Simulation summary

Q: What does r2SCAN+rVV10 give for SiH3(NiPr2) adsorbed at the bare (001) face of monoclinic HfO2 (molecular adsorption, coverage 0.95 nm⁻²) (remark: the surface is metastable, as it has a lower form; at best metastable, as a reacted form is lower in r2SCAN+rVV10; a bond of the surface opens)?
A: The min. d(Si–Hf), adsorbate Si to surface Hf is 2.94 Å, the min. d(H–Hf), adsorbate H to surface Hf is 2.01 Å, the min. d(Si–O), adsorbate Si to surface O is 1.68 Å, the largest change in silicon-hydrogen bond length on adsorption is 0.147 Å and the largest change in silicon-nitrogen bond length on adsorption is -0.030 Å.